atomic fluorine occupying a subsurface interstice of cobalt/silicon-terminated CoSi2(110), F adlayer at 9.9 at./nm² (8 at./cell), most weakly held atom buried at its energetically preferred site 2.15–4.3 Å down, rest of the layer still on the surface by rev-vdW-DF2 (remark: the layer reconstructs the surface, and other reconstructions may be lower; a host atom moved far off its site) → F vibrational frequency (lowest of three modes, frozen lattice) 171 1/cm, wavenumber ν̃ of the second highest of three localised fluorine vibrations in a static lattice 308 1/cm, ν_max(F) (highest of 3 modes, fixed host) 385 1/cm
subsurface interstitial F under the Al-terminated γ-TiAl(110) surface, indices of the four-atom cell, the most weakly bound atom of an adsorbed layer of 4.4 F atoms/nm² (3 per cell), with the others left on the surface, most stable site 2.15 to 5 Å deep by rev-vdW-DF2 → F vibrational frequency (lowest of three modes, frozen lattice) 318 1/cm, wavenumber ν̃ of the second highest of three localised fluorine vibrations in a static lattice 355 1/cm, ν_max(F) (highest of 3 modes, fixed host) 384 1/cm